DFT results

## InO9V3 [C2/c, no. 15]
r2SCAN meta-GGA results
elastic constant (C46): 1.9 GPa

## AgHgBr3 [Cmc21]
r2SCAN+rVV10 shifted to the HSE06 gap results
refractive index at 589 nm (along a): 2.19
refractive index at 589 nm (along b): 2.19
refractive index at 589 nm (along c): 2.32

## AgGaSr [P-6m2, no. 187]
r2SCAN meta-GGA results
shear modulus: 19.3 GPa
Young's modulus: 50.6 GPa
Poisson ratio: 0.31
density: 5.70 g/cm³
hydrostatic bulk modulus: 40.3 GPa
universal anisotropy index: 0.65

## B2Ir5MgTi2 [P4/mbm, no. 127]
r2SCAN meta-GGA results
energy of formation: -0.73 eV per atom

## CaYAuSi3 [Fmmm]
r2SCAN meta-GGA results
electrons per atom (filled shells, Y 4d): 2.2
band centre from the Fermi level (filled shells, Y 4d): -2.60 eV
electrons per atom (filled shells, Au 5d): 9.5
band centre from the Fermi level (filled shells, Au 5d): -6.07 eV
electrons per atom (filled shells, Si 3p): 3.3
band centre from the Fermi level (filled shells, Si 3p): -3.71 eV

## Ga2HfPt9 [P4/mmm, no. 123]
r2SCAN meta-GGA results
states at the Fermi level: 0.58 per eV per atom

## HfMnO6V2 [P1, no. 1]
r2SCAN+U results
site moments (Mn): 4.15 μB

## C20H22O6 [C2]
HSE06 hybrid DFT results
computed least direct gap: 5.38 eV
computed band gap with spin-orbit coupling: 5.14 eV

## MgS8Ti3Zr [R-3m, no. 166]
HSE06 hybrid DFT results
sizes of the largest moments within atomic spheres (Ti): 0.66 μB

## GePd5Zr [P4/mmm, no. 123]
r2SCAN meta-GGA results
computed band gap: 0.00 eV

## InRh2Sn [I4/mmm, no. 139]
r2SCAN meta-GGA results
energy of formation: -0.42 eV per atom

## PSn3Zr5 [P6_3/mcm, no. 193]
r2SCAN meta-GGA results
elastic constant (C11): 237 GPa
elastic constant (C12): 74.0 GPa
elastic constant (C13): 66.0 GPa
elastic constant (C33): 179 GPa
elastic constant (C44): 76.0 GPa